Computed values

r2SCAN+rVV10 shifted to the HSE06 gap predicts that rubidium potassium bismuth sulfide (RbKBi2S4) (C2, No. 5) has a RI (long-wavelength limit) of 2.43, an electronic contribution to the dielectric constant of 5.89, an optical constant n at 589 nm of 2.68, a long-wavelength Δn of 0.394, a birefringence at a wavelength of 589 nm of 0.529 and an optical absorption edge at 1 μm⁻¹ (direct transitions only) of 2.44 eV. r2SCAN gives Cu12S13Sb4 (I-43m, No. 217) a lightness (L*) of 64, a color coordinate a* of -2, a CIELAB b* of -2 and a CIELAB chroma C* of 4. r2SCAN predicts that BC4CsN4 (I41/a, No. 88) has an unsigned quadrupole coupling constant (QCC) of N of 4.34 MHz and a frequency of the uppermost N NQR line of 3.27 MHz. r2SCAN gives AsCNbTi (P63mc, No. 186) a formation energy from the elements of -0.92 eV atom⁻¹. r2SCAN+U gives magnesium niobium vanadium oxide (MgNb4VO12) (P1, No. 1) a volume of 12.2 Å3/atom. r2SCAN+rVV10 predicts that C11H15NO (P-1, No. 2) has an energy above the convex hull of 106 meV per atom, a cohesive energy of 4.73 eV atom⁻¹ and a density of 1.24 g/cm^3. r2SCAN predicts that Pt3Zn3Ga intermetallic (R-3m, No. 166) has a Pt 5d orbital occupancy per atom of 9.3, a platinum 5d band centre (filled states only, Fermi level at zero) of -3.88 eV, a Zn 3d orbital occupancy per atom of 10, a zinc 3d band centre (filled states only, Fermi level at zero) of -7.70 eV, a Ga 4s orbital occupancy per atom of 1.3 and a gallium 4s band centre (filled states only, Fermi level at zero) of -7.62 eV. r2SCAN gives Y2Cu5Ga3 intermetallic (Ibam, No. 72) a reflectance (λ = 450 nm) of 39 %, a reflectance (λ = 550 nm) of 64 %, a reflectance (λ = 633 nm) of 76 % and a reflectance (λ = 650 nm) of 77 %.